Simulation summary

Calculations on an In atom (with a share of the trapped electrons; neighbours O at 2.15, 2.19 and 2.33 Å; nearest metal In at 2.87 Å; 2.96 Å from the defect) at an O vacancy holding one H (charge -1; as H on metal; the missing O was bonded to 2 In, 1 Ga and 1 Zn; nearest metals Ga at 1.7 Å, Zn at 2.6 Å, In at 2.6 Å, In at 3.0 Å and Zn at 3.4 Å) in low-density amorphous structure of InGaZnO4 at 4.75 grams per cubic centimetre with HSE06 ΔSCF on r²SCAN geometries (remark: not checked against measurements; a learned potential made the glass; it may ionize in a larger cell; metals trap two of the electrons, and in HSE06 such forms are almost never as stable as charge +1; includes a lasting rearrangement of the glass; without the cell's charged background, about 0.2 eV higher per unit of positive charge) yield an In 3d BE shift vs. mean In BE of the defect-free film of -0.85 eV.